Simulation summary

At the PET-OMat-S (machine-learned potential) level, the (1 0 0) orthorhombic perovskite YScO3 surface (8.6-Å-thick slab) shows a surface energy of 1.2 J m-2.
According to GGA-PBEsol, ordered CdIn0.5Ga1.5O4 [R-3m, no. 166] has a K0 of 161 GPa.
According to PBE+D3, the (1 1 0) B1 ZnO surface (10.7-Å-thick slab) (remark: doubtful: it includes the strain energy of another functional's geometry) has a surface energy of 1.8 J m-2.
At the GGA-PBE level, the (110) surface of Na2LiGaAs2 [Cmce] (4.6 Å film) shows a surface energy of 0.5 J m-2.
At the r²SCAN level, a two-dimensional (2D) nanosheet of ordered SnMg0.75Cd0.25O2 (remark: doubtful) shows a CBM depth below vacuum of 3.5 eV.
According to GGA-PBEsol, Si-site Bi (Bi_Si) (site 2 of 3) in ordered Sn0.4Si0.6C [R3m, no. 160] (1 in every 9 substituted) has a unit cell dimension a of 3.330 Å, a c-axis lattice parameter of 40.60 Å, a doped-site bond distance d_avg, averaged over the 4 nearest neighbours of 2.300 Å and a relative change in volume per atom of 3.820 %.
According to r²SCAN, a neutral Al-on-In antisite in InGa2AlO6 [R3] (40-atom cell, from the pure elements) has an E_f of -3.4 eV.
At the GGA-PBEsol level, RbK2B2Ta3O12 [Amm2, no. 38] shows a volume of 13 Å3/atom.
At the GGA-PBEsol level, Ge substituting for N in GaN [I-4m2] (under -2.4% of biaxial strain in the (001) plane, 1 in 16) (remark: doubtful: the moment doesn't fit the electron count, so bands are partly filled on this k-mesh) shows a total magnetization of the cell of 0.775 Bohr magnetons and a maximum site-projected spin moment of 0.102 Bohr magnetons.
At the GGA-PBE level, the (11-20) ordered K2Se0.5Te0.5 surface [R-3m, no. 166] (11.1-Å-thick slab) shows a VBM depth below vacuum of 3.7 eV.
According to GGA-PBE, a (110) film of WGeSi (about 9 Å thick, with Pt for the outermost Ge) has an electronic density of states near the Fermi level (within about 0.2 eV) of 0.654 states/eV per atom.
According to AM05, the (1 1 0) L10 FePd surface (7.7-Å-thick slab) has a computed band gap of 0.0 eV.
At the GGA-PBE level, the (11-20) Li3InGa surface [R3m, no. 160] (6.9-Å-thick slab) shows an electron work function of 3.9 eV.
According to GGA-PBEsol, ZrMo2 [I4_1/amd, no. 141] (biaxially strained by -0.8% in the (001) plane) has an electronic density of states near the Fermi level (within about 0.4 eV) of 0.624 states/eV per atom.
At the GGA-PBEsol level, the (0 1 0) TaNb2N3 surface [Cm, no. 8] (8.8-Å-thick slab) shows a surface energy of 3.3 J m-2.
According to GGA-PBE, the (11-20) PbSnSTe surface [R3m, no. 160] (6.6-Å-thick slab) has a CBM depth below vacuum of 4.0 eV.